With r2SCAN+DMFT at 600 K, we obtain for gallium vanadium oxide (GaVO2) (#166) a magnetic-ion contribution to the states at the poorer edge of the DMFT gap (0 if there is no gap or a wide band sets it) of 0.00 %.